Formula, Symmetry, Case, Method, Remark, γ_surf [J m-2]
BiScSe(110) slab, "P4/nmm, tetragonal", -, r²SCAN, -, 0.39
Lu2GeO5, C2/c, (101) surface, r²SCAN, -, 1.22
Sc₃Ru₂Au(112̄0) slab, "P3̄m1, trigonal", -, r²SCAN, -, 1.81
LaGaBi₂(0001) slab, "P6/mmm, hexagonal", -, r²SCAN, -, 0.67
Y₂GeO₅(110) slab, "C2/c, monoclinic", -, r²SCAN+rVV10, perhaps lowered by a distortion, 1.25
ordered AgGa₀.₅Al₀.₅Te₂(101) slab, "I4̄, tetragonal", -, r²SCAN+rVV10, -, 0.43
Mg₂ZrSn(001) slab, "P4/mmm, tetragonal", -, r²SCAN, -, 1.09
AcGe₂(110) slab, "I4₁/amd, tetragonal", -, r²SCAN, -, 0.67
Li₆Mg(101̄0) slab, "R3̄, rhombohedral", -, r²SCAN, -, 0.56
ThMnCo₄(213̄0) slab, "P6̄m2, hexagonal", -, r²SCAN, -, 1.94
ordered Ba₀.₅Sr₀.₅PbO₃(100) slab, "Pmc2₁, orthorhombic", -, r²SCAN, may be polar, 0.87
Tl₂Cu₂SnTe₄(010) slab, "Fmm2, orthorhombic", -, r²SCAN, may be polar, 0.32
CuCdAuSiTe₄(102) slab, "I4̄, tetragonal", -, r²SCAN+rVV10, -, 0.40
Sr₂CdP₂(021) slab, "Cmc2₁, orthorhombic", -, r²SCAN, may be polar, 0.84
Sc₅Se₄(210) slab, "I4/m, tetragonal", -, r²SCAN, -, 0.63
RbCuBr₂(131̄) slab, "C2/c, monoclinic", -, r²SCAN+rVV10, -, 0.26
Sc₃Se₄(201) slab, "Cmmm, orthorhombic", -, r²SCAN, -, 0.46
BaRhSn(100) slab, "P2₁/c, monoclinic", -, r²SCAN, -, 0.47
PHS₂(100) slab, "Pna2₁, orthorhombic", -, r²SCAN, -, 0.04
TeF₆(201) slab, "Pnma, orthorhombic", -, r²SCAN+rVV10, -, 0.13
TmCuTe₂(101̄2) slab, "P3m1, trigonal", -, r²SCAN, -, 0.35
YThCo₄B₄(116) slab, "P4/mmm, tetragonal", spin-paired calculation, r²SCAN, -, 2.27
AcGaN, R-3m, (0001) surface, r²SCAN+rVV10, -, 1.08
La₂ZnIrO₆(111) slab, "P2₁/c, monoclinic", -, r²SCAN, -, 1.33